Relaxed structures from a DFT study of interstitial Si at the C core of the basal 90° Shockley partial in SiC (P63mc)

They can include metastable forms and reference structures, such as a clean host or a free molecule. Learned potentials proposed many of the starting structures, and made any amorphous part.

The defect in the dipole's cell (C448Si449), relaxed in r2SCAN:
897
Lattice="19.5304 -20.1947 -1.4829 17.7455 20.1947 1.5496 0 0 12.3107" pbc="T T T"
C 19.067 -17.974 -0.007
Si 20.86 -17.345 0.005
C 20.956 -15.451 0.016
C 15.674 -15.426 -0.005
Si 17.447 -14.805 0.006
Si 22.747 -14.822 0.027
C 17.489 -12.912 0.021
C 22.799 -12.918 0.039
Si 15.728 -12.279 0.018
Si 21.029 -12.289 0.033
C 10.425 -10.4 0.019
C 15.733 -10.4 0.03
C 21.049 -10.395 0.043
Si 13.962 -9.778 0.026
Si 19.273 -9.769 0.04
C 8.647 -7.928 0.01
C 13.948 -7.896 0.035
Si 10.419 -7.332 0.028
Si 15.714 -7.277 0.049
C 10.412 -5.475 0.04
C 31.806 -5.329 0.032
Si 6.917 -4.828 -0.008
Si 28.183 -4.583 0.036
C 6.967 -2.959 -0.029
C 33.719 -2.822 0.007
C 28.173 -2.608 0.001
Si 5.267 -2.251 -0.029
Si 31.955 -2.157 -0.014
Si 26.373 -12.313 0.056
C 26.393 -10.397 0.056
Si 24.615 -9.75 0.053
C 19.262 -7.874 0.053
C 24.618 -7.835 0.063
C 29.968 -7.836 0.052
Si 21.034 -7.239 0.06
Si 26.401 -7.184 0.065
C 15.677 -5.399 0.067
C 20.992 -5.348 0.077
C 26.39 -5.263 0.077
Si 12.144 -4.804 0.056
Si 17.426 -4.745 0.071
Si 22.759 -4.699 0.087
C 12.092 -2.902 0.066
C 17.332 -2.852 0.087
C 22.654 -2.805 0.115
Si 10.3 -2.354 0.121
Si 15.547 -2.238 0.089
Si 20.838 -2.193 0.104
Si 26.24 -2.078 0.127
C 15.314 -0.354 0.091
C 20.633 -0.309 0.125
Si 13.449 0.243 0.077
Si 18.842 0.317 0.111
Si 24.068 0.371 0.185
C 25.857 -0.221 0.294
C 9.724 -0.545 0.43
C 8.196 -0.55 1.207
C 29.61 -0.198 1.305
Si 31.395 0.383 1.432
Si 18.216 -17.335 1.53
C 18.307 -15.444 1.544
Si 14.821 -14.777 1.536
Si 7.764 -7.329 1.548
C 7.777 -5.472 1.537
C 4.399 -2.878 1.512
C 30.991 -2.767 1.536
Si 7.86 -2.38 1.495
Si 2.671 -2.216 1.503
Si 34.646 -2.194 1.543
Si 29.206 -2.056 1.502
C 2.838 -0.319 1.489
C 34.844 -0.299 1.509
Si 4.637 0.303 1.49
Si 36.638 0.328 1.535
C 4.87 2.195 1.5
C 31.57 2.273 1.506
Si 6.71 2.795 1.517
Si 33.342 2.879 1.524
Si 28.161 3.027 1.527
C 6.779 4.696 1.531
C 28.172 4.876 1.542
Si 29.94 5.456 1.542
C 12.197 9.759 1.546
Si 10.423 10.426 1.542
Si 15.766 10.391 1.548
C 15.79 12.295 1.534
C 21.093 12.286 1.545
Si 17.573 12.922 1.536
Si 22.864 12.898 1.55
Si 12.236 12.961 1.53
C 17.629 14.815 1.523
C 22.895 14.773 1.538
Si 19.416 15.447 1.526
Si 14.089 15.474 1.513
C 19.521 17.343 1.512
Si 17.777 17.988 1.501
C 23.623 -15.461 1.565
Si 20.088 -14.813 1.554
C 14.848 -12.895 1.553
C 20.138 -12.915 1.568
C 25.469 -12.937 1.59
Si 13.085 -12.268 1.551
Si 18.373 -12.288 1.563
Si 23.697 -12.293 1.581
C 13.084 -10.401 1.561
C 18.387 -10.401 1.575
C 23.72 -10.389 1.589
Si 11.31 -9.794 1.56
Si 16.615 -9.775 1.572
Si 21.94 -9.759 1.585
Si 27.287 -9.752 1.597
C 11.303 -7.93 1.564
C 16.601 -7.889 1.584
C 21.935 -7.857 1.597
C 27.295 -7.825 1.601
Si 13.06 -7.295 1.574
Si 18.366 -7.255 1.591
Si 23.714 -7.215 1.604
Si 29.078 -7.18 1.59
C 13.032 -5.419 1.585
C 18.322 -5.368 1.606
C 23.68 -5.316 1.62
C 29.092 -5.245 1.577
Si 9.543 -4.892 1.593
Si 14.774 -4.764 1.597
Si 20.081 -4.723 1.616
Si 25.458 -4.65 1.626
Si 30.92 -4.67 1.568
C 9.558 -3.062 1.635
C 14.681 -2.872 1.609
C 19.975 -2.83 1.635
Si 12.89 -2.263 1.628
Si 18.176 -2.211 1.626
C 12.587 -0.39 1.638
C 17.977 -0.326 1.629
Si 16.165 0.294 1.62
C 10.482 2.096 1.609
C 15.945 2.185 1.601
C 21.26 2.229 1.63
C 26.427 2.395 1.634
Si 12.288 2.745 1.598
Si 17.708 2.829 1.609
Si 22.994 2.882 1.636
C 12.223 4.649 1.576
C 17.612 4.717 1.592
C 22.922 4.767 1.605
Si 8.595 5.289 1.567
Si 14.007 5.309 1.582
Si 19.377 5.362 1.595
Si 24.662 5.442 1.593
C 8.618 7.218 1.554
C 13.981 7.218 1.568
C 19.334 7.255 1.578
C 24.64 7.313 1.577
C 29.947 7.326 1.559
Si 12.191 7.841 1.558
Si 17.55 7.869 1.571
Si 22.865 7.904 1.579
Si 28.175 7.934 1.561
C 17.542 9.76 1.556
C 22.853 9.776 1.566
Si 21.083 10.4 1.56
Si 26.394 10.4 1.567
C 25.371 -2.749 1.662
Si 23.516 -2.159 1.658
C 23.25 -0.28 1.711
Si 21.458 0.338 1.666
Si 10.68 0.204 1.796
Si 26.631 0.55 1.875
Si 28.826 0.551 2.807
Si 7.471 0.214 2.859
Si 5.316 -2.244 3.032
C 5.577 -0.351 2.96
C 32.214 -0.268 2.987
Si 2.006 0.322 3.022
Si 34.007 0.344 3.04
C 7.653 2.116 3.018
C 2.192 2.215 3.026
C 29 2.399 3.045
Si 4.003 2.837 3.033
C 16.869 17.353 3.042
C 19.067 -17.973 3.069
Si 20.861 -17.343 3.079
C 15.673 -15.426 3.073
C 20.956 -15.449 3.092
Si 17.446 -14.805 3.084
Si 22.748 -14.822 3.102
C 17.489 -12.912 3.099
C 22.798 -12.918 3.115
Si 15.728 -12.28 3.095
Si 21.029 -12.289 3.11
Si 26.374 -12.312 3.13
C 10.426 -10.403 3.098
C 15.733 -10.403 3.106
C 21.049 -10.395 3.12
C 26.393 -10.397 3.133
Si 13.963 -9.781 3.102
Si 19.272 -9.768 3.117
Si 24.615 -9.75 3.131
C 8.647 -7.933 3.091
C 13.95 -7.904 3.109
C 19.261 -7.873 3.128
C 24.619 -7.835 3.141
C 29.968 -7.836 3.13
Si 10.422 -7.344 3.107
Si 15.709 -7.27 3.12
Si 21.033 -7.239 3.136
Si 26.402 -7.184 3.143
C 10.422 -5.499 3.121
C 15.67 -5.389 3.131
C 31.805 -5.329 3.11
Si 6.932 -4.832 3.073
Si 12.153 -4.82 3.132
Si 17.42 -4.74 3.142
Si 28.183 -4.583 3.114
C 7.006 -2.962 3.051
C 33.717 -2.822 3.086
C 28.173 -2.608 3.079
Si 15.53 -2.233 3.147
Si 31.954 -2.157 3.064
C 15.327 -0.35 3.144
Si 13.506 0.263 3.15
C 13.254 2.154 3.137
C 34.18 2.235 3.064
Si 9.534 2.688 3.131
Si 15.024 2.803 3.139
Si 30.756 2.945 3.051
C 9.507 4.624 3.109
C 14.933 4.695 3.124
C 20.275 4.737 3.14
C 25.543 4.841 3.134
C 30.801 4.819 3.077
Si 5.897 5.345 3.063
Si 11.306 5.278 3.114
Si 16.705 5.342 3.128
Si 22.029 5.386 3.139
Si 27.296 5.476 3.091
C 11.299 7.204 3.1
C 16.665 7.24 3.113
C 21.993 7.273 3.12
C 27.291 7.338 3.099
Si 9.518 7.858 3.091
Si 14.875 7.855 3.105
Si 20.214 7.883 3.116
Si 25.517 7.926 3.112
C 9.531 9.781 3.082
C 14.873 9.755 3.09
C 20.202 9.767 3.101
C 25.509 9.788 3.107
Si 13.095 10.398 3.084
Si 18.429 10.396 3.094
Si 23.734 10.398 3.104
C 13.118 12.313 3.071
C 18.448 12.291 3.079
C 23.737 12.272 3.091
Si 14.91 12.93 3.071
Si 20.224 12.917 3.082
C 14.963 14.828 3.056
C 20.273 14.804 3.069
Si 22.052 15.425 3.075
Si 16.762 15.455 3.058
C 20.99 -5.348 3.151
C 26.39 -5.263 3.155
Si 22.757 -4.698 3.163
C 12.108 -2.942 3.155
C 17.321 -2.849 3.154
C 22.651 -2.804 3.19
Si 10.338 -2.384 3.2
Si 20.831 -2.192 3.176
Si 26.241 -2.078 3.204
C 20.615 -0.307 3.192
Si 18.812 0.317 3.169
C 18.614 2.208 3.154
C 23.873 2.263 3.181
Si 20.364 2.851 3.161
Si 25.571 2.979 3.171
Si 24.071 0.371 3.262
C 25.86 -0.221 3.372
C 9.977 -0.547 3.453
C 8.293 -0.526 4.306
C 29.608 -0.198 4.383
C 2.887 -0.317 4.539
Si 4.719 0.298 4.516
Si 31.394 0.383 4.511
Si 18.217 -17.335 4.607
C 23.627 -15.467 4.635
C 18.308 -15.444 4.622
Si 14.821 -14.777 4.614
Si 20.089 -14.814 4.631
C 14.848 -12.895 4.631
C 20.139 -12.916 4.645
Si 13.086 -12.268 4.629
Si 18.374 -12.289 4.641
C 13.086 -10.402 4.64
Si 11.311 -9.797 4.64
Si 16.615 -9.775 4.647
C 11.306 -7.936 4.647
Si 7.766 -7.325 4.628
Si 13.065 -7.305 4.65
C 7.785 -5.467 4.622
Si 30.919 -4.67 4.646
C 4.418 -2.868 4.574
C 30.99 -2.767 4.615
Si 7.922 -2.356 4.568
Si 2.689 -2.213 4.568
Si 34.646 -2.193 4.62
Si 29.205 -2.056 4.581
C 34.844 -0.298 4.585
Si 36.639 0.329 4.609
C 4.895 2.191 4.554
C 31.569 2.273 4.584
Si 6.739 2.772 4.557
Si 33.341 2.88 4.603
Si 28.161 3.027 4.605
C 6.79 4.684 4.591
C 28.172 4.876 4.62
Si 8.601 5.292 4.628
Si 29.941 5.456 4.62
C 8.619 7.22 4.626
C 13.984 7.221 4.645
C 29.948 7.326 4.637
Si 12.193 7.844 4.639
Si 28.175 7.933 4.639
C 12.198 9.76 4.626
C 17.543 9.76 4.636
C 22.854 9.776 4.645
Si 10.423 10.427 4.62
Si 15.766 10.391 4.629
Si 21.084 10.4 4.638
Si 26.394 10.397 4.646
C 15.79 12.295 4.613
C 21.095 12.286 4.623
Si 17.574 12.922 4.615
Si 22.867 12.898 4.628
Si 12.236 12.961 4.608
C 17.629 14.815 4.601
C 22.904 14.773 4.615
Si 19.418 15.447 4.604
Si 14.088 15.474 4.591
C 19.522 17.343 4.59
Si 17.779 17.989 4.579
C 17.953 19.886 4.56
C 25.471 -12.941 4.662
Si 23.698 -12.295 4.657
C 18.387 -10.402 4.652
C 23.72 -10.391 4.666
Si 21.94 -9.76 4.662
Si 27.286 -9.753 4.674
C 16.6 -7.889 4.655
C 21.935 -7.857 4.673
C 27.295 -7.825 4.679
Si 18.366 -7.255 4.666
Si 23.713 -7.215 4.681
Si 29.078 -7.181 4.668
C 13.047 -5.44 4.659
C 18.322 -5.369 4.677
C 23.68 -5.316 4.696
C 29.092 -5.245 4.655
Si 9.557 -4.896 4.663
Si 14.785 -4.772 4.672
Si 20.08 -4.723 4.69
Si 25.458 -4.65 4.703
C 9.592 -3.077 4.713
C 14.714 -2.883 4.686
C 19.976 -2.83 4.707
C 25.37 -2.75 4.739
Si 12.936 -2.276 4.682
Si 18.176 -2.213 4.693
Si 23.515 -2.159 4.733
C 12.744 -0.399 4.689
C 17.975 -0.328 4.701
Si 16.16 0.29 4.69
Si 21.456 0.337 4.733
C 10.522 2.093 4.689
C 15.943 2.182 4.686
C 21.26 2.229 4.704
C 26.427 2.395 4.712
Si 12.304 2.753 4.678
Si 17.706 2.827 4.689
Si 22.994 2.881 4.712
C 12.235 4.656 4.658
C 17.612 4.716 4.673
C 22.921 4.766 4.682
Si 14.013 5.313 4.66
Si 19.376 5.361 4.675
Si 24.662 5.441 4.671
C 19.334 7.254 4.658
C 24.641 7.312 4.655
Si 17.55 7.869 4.652
Si 22.866 7.903 4.657
C 23.249 -0.28 4.783
Si 10.903 0.189 4.844
Si 26.63 0.55 4.955
Si 28.826 0.552 5.887
C 5.566 -0.344 6.034
Si 7.461 0.23 5.987
C 19.072 -17.974 6.143
Si 6.941 -4.8 6.149
C 7.022 -2.911 6.125
Si 5.316 -2.23 6.099
Si 31.954 -2.157 6.142
C 32.215 -0.268 6.064
Si 2.023 0.321 6.075
Si 34.007 0.344 6.116
C 7.636 2.131 6.086
C 2.199 2.213 6.093
C 34.181 2.235 6.141
C 29 2.399 6.123
Si 4.013 2.83 6.094
Si 30.756 2.945 6.129
Si 5.901 5.338 6.128
C 13.118 12.312 6.15
Si 14.91 12.93 6.149
C 14.963 14.828 6.134
C 20.28 14.807 6.145
Si 22.061 15.433 6.147
Si 16.763 15.455 6.136
C 16.869 17.353 6.118
Si 20.867 -17.347 6.151
C 20.96 -15.453 6.167
C 15.674 -15.426 6.151
Si 17.447 -14.805 6.161
Si 22.752 -14.827 6.176
C 17.49 -12.912 6.177
C 22.801 -12.922 6.191
Si 15.729 -12.28 6.172
Si 21.031 -12.291 6.187
Si 26.372 -12.314 6.206
C 10.426 -10.401 6.178
C 15.734 -10.402 6.184
C 21.049 -10.396 6.198
C 26.392 -10.399 6.21
Si 13.963 -9.781 6.183
Si 19.273 -9.769 6.193
Si 24.615 -9.751 6.208
C 8.649 -7.929 6.171
C 13.95 -7.902 6.194
C 19.261 -7.874 6.203
C 24.618 -7.835 6.218
C 29.968 -7.838 6.208
Si 10.425 -7.341 6.186
Si 15.715 -7.28 6.195
Si 21.033 -7.24 6.213
Si 26.401 -7.184 6.221
C 10.432 -5.493 6.2
C 15.682 -5.404 6.205
C 20.991 -5.349 6.226
C 26.39 -5.263 6.233
C 31.805 -5.329 6.188
Si 12.178 -4.837 6.199
Si 17.43 -4.748 6.218
Si 22.758 -4.699 6.239
Si 28.182 -4.584 6.192
C 12.174 -2.981 6.224
C 17.344 -2.856 6.232
C 33.718 -2.822 6.163
C 28.172 -2.608 6.157
Si 10.422 -2.349 6.237
Si 15.564 -2.244 6.22
Si 20.836 -2.194 6.249
C 15.353 -0.359 6.241
Si 18.837 0.314 6.232
C 13.232 2.114 6.236
C 18.621 2.206 6.229
Si 9.497 2.707 6.17
Si 15.013 2.785 6.227
Si 20.368 2.851 6.238
Si 25.57 2.978 6.248
C 9.496 4.635 6.171
C 14.923 4.679 6.206
C 20.277 4.737 6.218
C 25.542 4.841 6.211
C 30.801 4.819 6.155
Si 11.298 5.266 6.19
Si 16.7 5.335 6.208
Si 22.031 5.387 6.217
Si 27.296 5.476 6.169
C 11.298 7.196 6.179
C 16.661 7.235 6.192
C 21.993 7.273 6.199
C 27.291 7.338 6.178
Si 14.871 7.849 6.186
Si 9.518 7.855 6.166
Si 20.215 7.884 6.194
Si 25.517 7.926 6.191
C 9.53 9.778 6.159
C 14.872 9.752 6.171
C 20.203 9.768 6.18
C 25.509 9.788 6.187
Si 13.095 10.398 6.164
Si 18.431 10.397 6.172
Si 23.735 10.4 6.182
C 18.451 12.293 6.157
C 23.74 12.275 6.17
Si 20.228 12.92 6.159
C 22.653 -2.805 6.265
Si 26.239 -2.078 6.282
C 10.451 -0.582 6.341
C 20.629 -0.31 6.262
Si 13.506 0.228 6.26
Si 24.066 0.37 6.338
C 23.871 2.262 6.258
C 25.855 -0.222 6.45
C 29.609 -0.198 7.461
C 4.414 -2.863 7.646
Si 2.682 -2.213 7.641
C 7.997 -0.383 7.643
C 2.861 -0.317 7.608
Si 4.675 0.299 7.589
Si 31.395 0.383 7.588
C 4.88 2.189 7.629
Si 6.713 2.783 7.634
C 17.963 19.887 7.625
Si 18.22 -17.337 7.683
C 23.626 -15.469 7.715
C 18.31 -15.445 7.699
Si 14.821 -14.777 7.692
Si 20.092 -14.816 7.708
C 14.848 -12.894 7.709
C 20.141 -12.918 7.723
C 25.471 -12.941 7.742
Si 13.085 -12.267 7.707
Si 18.375 -12.29 7.718
Si 23.698 -12.296 7.734
C 13.084 -10.4 7.719
C 18.389 -10.403 7.73
C 23.72 -10.391 7.743
Si 11.311 -9.792 7.72
Si 16.617 -9.777 7.726
Si 21.94 -9.76 7.74
C 11.307 -7.926 7.729
C 16.603 -7.892 7.735
Si 7.765 -7.317 7.703
Si 13.067 -7.302 7.737
Si 18.369 -7.259 7.744
Si 29.077 -7.181 7.745
C 7.778 -5.455 7.697
C 29.091 -5.246 7.733
Si 9.538 -4.875 7.714
Si 30.919 -4.67 7.723
C 9.55 -3.034 7.73
C 30.99 -2.767 7.692
Si 13.056 -2.364 7.715
Si 7.871 -2.273 7.668
Si 34.649 -2.193 7.696
Si 29.206 -2.056 7.658
C 34.848 -0.298 7.659
Si 9.788 0.187 7.746
Si 16.254 0.289 7.744
Si 36.645 0.328 7.679
C 31.57 2.273 7.662
Si 33.342 2.879 7.68
Si 28.16 3.027 7.682
C 12.192 4.59 7.739
C 6.781 4.689 7.666
C 28.172 4.876 7.698
Si 8.591 5.293 7.7
Si 13.986 5.283 7.736
Si 24.662 5.441 7.749
Si 29.94 5.456 7.698
C 8.616 7.219 7.703
C 13.971 7.201 7.723
C 19.334 7.255 7.735
C 24.641 7.313 7.733
C 29.947 7.327 7.715
Si 12.187 7.838 7.717
Si 17.55 7.869 7.728
Si 22.866 7.904 7.735
Si 28.175 7.933 7.718
C 12.196 9.756 7.704
C 17.543 9.76 7.713
C 22.855 9.777 7.723
Si 10.422 10.424 7.698
Si 15.766 10.39 7.707
Si 21.086 10.404 7.716
Si 26.395 10.399 7.725
C 15.791 12.294 7.691
C 21.1 12.292 7.701
Si 17.575 12.923 7.692
Si 22.872 12.909 7.704
Si 12.235 12.961 7.686
C 17.631 14.816 7.677
C 22.913 14.79 7.691
Si 19.421 15.45 7.678
Si 14.088 15.474 7.668
C 19.528 17.345 7.658
Si 17.784 17.99 7.65
Si 27.285 -9.755 7.752
C 21.934 -7.857 7.751
C 27.295 -7.827 7.757
Si 23.713 -7.215 7.759
C 13.054 -5.423 7.754
C 18.329 -5.374 7.756
C 23.679 -5.316 7.774
Si 14.819 -4.805 7.754
Si 20.087 -4.727 7.768
Si 25.457 -4.651 7.781
C 14.79 -2.936 7.775
C 19.989 -2.835 7.786
C 25.369 -2.75 7.817
Si 18.198 -2.22 7.771
Si 23.514 -2.16 7.811
C 18.032 -0.334 7.768
Si 21.452 0.335 7.814
C 10.312 2.057 7.766
C 15.958 2.178 7.764
C 21.259 2.227 7.783
C 26.427 2.395 7.79
Si 12.227 2.643 7.756
Si 17.718 2.829 7.766
Si 22.993 2.88 7.79
C 17.614 4.716 7.751
C 22.922 4.766 7.76
Si 19.379 5.362 7.752
C 13.005 -0.503 7.902
C 23.246 -0.281 7.863
Si 26.629 0.549 8.031
Si 28.826 0.551 8.964
C 32.217 -0.268 9.141
C 19.071 -17.975 9.223
Si 20.865 -17.349 9.233
C 20.96 -15.454 9.247
C 15.675 -15.426 9.228
Si 17.448 -14.806 9.239
C 8.65 -7.921 9.245
Si 6.93 -4.798 9.226
C 6.993 -2.911 9.206
C 33.719 -2.821 9.239
C 28.172 -2.608 9.235
Si 5.277 -2.234 9.192
Si 31.955 -2.157 9.219
C 5.41 -0.34 9.165
Si 2.01 0.318 9.156
Si 7.186 0.276 9.152
Si 34.011 0.344 9.192
C 2.196 2.21 9.173
C 7.543 2.156 9.204
C 34.183 2.235 9.218
C 28.999 2.399 9.201
Si 4.006 2.828 9.178
Si 30.756 2.945 9.207
C 30.801 4.82 9.233
Si 5.898 5.34 9.211
Si 27.296 5.476 9.247
Si 9.515 7.85 9.245
C 14.87 9.746 9.246
C 9.529 9.775 9.238
Si 13.094 10.396 9.24
Si 18.431 10.397 9.249
C 13.118 12.311 9.227
C 18.451 12.293 9.234
C 23.74 12.28 9.247
Si 14.91 12.93 9.226
Si 20.228 12.922 9.236
C 14.964 14.828 9.21
C 20.28 14.81 9.221
Si 22.059 15.438 9.222
Si 16.764 15.456 9.211
C 16.872 17.354 9.192
Si 22.751 -14.826 9.257
C 17.49 -12.912 9.254
C 22.801 -12.921 9.27
Si 15.729 -12.28 9.251
Si 21.031 -12.291 9.265
Si 26.37 -12.314 9.287
C 10.425 -10.399 9.255
C 15.735 -10.401 9.263
C 21.05 -10.396 9.276
C 26.391 -10.399 9.289
Si 13.964 -9.781 9.262
Si 19.273 -9.77 9.272
Si 24.614 -9.751 9.286
C 13.953 -7.902 9.274
C 19.261 -7.874 9.284
C 24.618 -7.835 9.296
C 29.968 -7.838 9.285
Si 10.421 -7.321 9.262
Si 15.721 -7.287 9.28
Si 21.034 -7.24 9.292
Si 26.401 -7.185 9.298
C 10.415 -5.449 9.275
C 15.694 -5.414 9.294
C 20.991 -5.349 9.308
C 26.39 -5.263 9.31
C 31.805 -5.329 9.265
Si 12.162 -4.817 9.281
Si 17.444 -4.756 9.302
Si 22.759 -4.699 9.319
Si 28.182 -4.584 9.269
C 12.123 -2.871 9.301
C 17.373 -2.866 9.318
C 22.654 -2.805 9.346
Si 10.251 -2.471 9.302
Si 15.61 -2.264 9.311
Si 20.837 -2.196 9.333
Si 11.915 -0.736 9.307
C 15.572 -0.371 9.326
Si 13.896 0.306 9.324
Si 18.832 0.312 9.33
C 13.268 2.106 9.301
C 18.621 2.204 9.311
C 23.871 2.262 9.336
Si 9.404 2.728 9.269
Si 15.037 2.821 9.299
Si 20.369 2.849 9.317
Si 25.57 2.978 9.326
C 9.468 4.641 9.261
C 14.926 4.692 9.281
C 20.277 4.736 9.296
C 25.543 4.841 9.289
Si 11.28 5.249 9.265
Si 16.704 5.342 9.284
Si 22.031 5.386 9.295
C 11.292 7.186 9.255
C 16.661 7.237 9.269
C 21.993 7.273 9.276
C 27.291 7.339 9.255
Si 14.866 7.841 9.261
Si 20.215 7.885 9.272
Si 25.516 7.928 9.269
C 20.203 9.769 9.256
C 25.509 9.791 9.265
Si 23.735 10.404 9.259
Si 26.239 -2.078 9.36
C 10.221 -0.609 9.388
C 20.626 -0.311 9.351
Si 24.066 0.37 9.417
C 25.855 -0.222 9.527
C 29.61 -0.198 10.538
C 4.394 -2.871 10.736
Si 2.665 -2.215 10.729
Si 29.206 -2.056 10.735
C 7.905 -0.389 10.689
C 2.817 -0.319 10.711
C 34.848 -0.299 10.739
Si 4.602 0.303 10.709
Si 31.396 0.383 10.665
C 4.855 2.192 10.731
C 31.571 2.273 10.739
Si 6.684 2.801 10.748
Si 14.088 15.474 10.746
C 19.525 17.346 10.735
Si 17.781 17.989 10.728
C 17.956 19.885 10.703
Si 18.219 -17.337 10.762
C 23.622 -15.463 10.8
C 18.309 -15.445 10.777
Si 14.821 -14.777 10.769
Si 20.091 -14.815 10.786
C 14.848 -12.894 10.786
C 20.14 -12.917 10.8
C 25.468 -12.936 10.825
Si 13.084 -12.267 10.785
Si 18.375 -12.29 10.796
Si 23.696 -12.293 10.814
C 13.083 -10.399 10.796
C 18.388 -10.403 10.808
C 23.719 -10.39 10.822
Si 11.31 -9.789 10.793
Si 16.617 -9.777 10.806
Si 21.94 -9.759 10.818
Si 27.286 -9.754 10.83
C 11.304 -7.92 10.799
C 16.604 -7.891 10.82
C 21.935 -7.857 10.83
C 27.295 -7.826 10.834
Si 7.763 -7.322 10.78
Si 13.062 -7.292 10.809
Si 18.369 -7.259 10.827
Si 23.713 -7.215 10.837
Si 29.077 -7.181 10.823
C 7.772 -5.462 10.771
C 13.042 -5.403 10.822
C 18.328 -5.373 10.843
C 29.092 -5.245 10.81
Si 9.524 -4.87 10.826
Si 14.812 -4.799 10.832
Si 30.92 -4.67 10.801
C 14.77 -2.929 10.843
C 30.991 -2.767 10.769
Si 7.817 -2.287 10.762
Si 34.648 -2.194 10.774
C 12.947 -0.49 10.756
Si 36.644 0.327 10.761
C 10.293 2.033 10.829
C 15.955 2.181 10.844
Si 12.223 2.64 10.826
Si 17.718 2.83 10.846
Si 33.343 2.879 10.757
Si 28.16 3.027 10.76
C 12.185 4.585 10.806
C 6.77 4.699 10.763
C 17.613 4.716 10.827
C 22.922 4.766 10.838
C 28.172 4.876 10.775
Si 8.583 5.294 10.796
Si 13.984 5.281 10.816
Si 19.378 5.362 10.83
Si 24.662 5.441 10.827
Si 29.94 5.456 10.776
C 8.614 7.219 10.787
C 13.969 7.199 10.802
C 19.334 7.255 10.812
C 24.64 7.313 10.81
C 29.947 7.327 10.793
Si 12.185 7.836 10.791
Si 17.549 7.869 10.806
Si 22.866 7.905 10.812
Si 28.175 7.934 10.795
C 12.196 9.755 10.78
C 17.543 9.76 10.79
C 22.854 9.778 10.799
Si 10.422 10.423 10.775
Si 15.766 10.389 10.782
Si 21.085 10.404 10.793
Si 26.396 10.404 10.801
C 15.79 12.294 10.767
C 21.097 12.292 10.779
Si 17.574 12.923 10.769
Si 22.869 12.908 10.782
Si 12.235 12.96 10.763
C 17.63 14.816 10.754
C 22.905 14.789 10.769
Si 19.419 15.449 10.755
C 23.68 -5.316 10.853
Si 20.087 -4.726 10.851
Si 25.458 -4.651 10.859
C 9.518 -3.015 10.867
C 19.988 -2.834 10.873
C 25.37 -2.75 10.895
Si 13.034 -2.353 10.892
Si 18.196 -2.218 10.868
Si 23.515 -2.16 10.891
C 18.026 -0.332 10.891
C 23.248 -0.281 10.942
Si 16.243 0.293 10.901
Si 21.455 0.336 10.897
C 21.261 2.227 10.862
C 26.427 2.395 10.868
Si 22.994 2.881 10.868
Si 9.662 0.198 10.954
Si 26.629 0.549 11.109
Si 28.826 0.551 12.041
C 32.217 -0.268 12.219
Si 7.173 0.248 12.216
C 5.403 -0.352 12.256
Si 1.996 0.32 12.256
Si 34.01 0.343 12.271
C 7.562 2.132 12.294
C 2.188 2.212 12.261
C 34.182 2.235 12.296
C 29 2.398 12.278
Si 3.996 2.835 12.273
Si 30.756 2.945 12.284
C 9.481 4.625 12.348
C 30.802 4.819 12.31
Si 5.894 5.347 12.301
Si 11.289 5.258 12.344
Si 27.296 5.476 12.324
C 11.294 7.191 12.33
C 16.66 7.235 12.345
C 27.29 7.339 12.332
Si 14.869 7.847 12.336
Si 9.515 7.853 12.325
Si 20.215 7.884 12.349
Si 25.516 7.928 12.345
C 9.53 9.777 12.316
C 14.871 9.75 12.321
C 20.202 9.768 12.333
C 25.509 9.791 12.34
Si 13.095 10.397 12.316
Si 18.43 10.397 12.326
Si 23.734 10.402 12.336
C 13.118 12.312 12.304
C 18.449 12.292 12.311
C 23.738 12.277 12.324
Si 14.91 12.93 12.303
Si 20.224 12.919 12.314
C 14.964 14.828 12.288
C 20.273 14.806 12.3
Si 22.051 15.43 12.304
Si 16.763 15.456 12.29
C 16.872 17.354 12.272
C 13.219 2.12 12.363
C 18.624 2.208 12.39
C 23.871 2.262 12.414
Si 9.452 2.701 12.378
Si 15.009 2.788 12.369
Si 20.37 2.852 12.396
Si 25.57 2.978 12.404
C 14.919 4.679 12.356
C 20.278 4.738 12.373
C 25.543 4.841 12.367
Si 16.698 5.336 12.359
Si 22.031 5.387 12.372
C 21.993 7.274 12.353
C 17.947 19.885 13.793
